Calculated properties

- reaction Ni(CO)4* → Ni(CO)3* + CO* on the Al/Ni termination of NiAl(110) precovered by C2H5 at 2.1 per nm², surface cell area 0.94 nm²: optB88-vdW//rev-vdW-DF2 (remark: the same calculation in rev-vdW-DF2 missed its lab check on clean surfaces' barriers; the clean surface was searched harder than the layer; no saddle was found on the path; the clean surface's value is doubtful) highest energy along the proposed pathway minus the clean-surface value, both relative to the gas phase 0.20 eV